First-principles data

ordered Mg0.5Zn0.5O (11-20) surface (space group R-3m), 4.5 Å thin film | PW91 | theoretical band-gap energy: 0.20 eV; vs experiment: Mg0.5Zn0.5O (alloy): band gap = 4.5 eV (film, metastable solid solution)
Bi2Sb2Se3Te3 (space group Cm) | HSE06@PBE | theoretical band-gap energy: 0.25 eV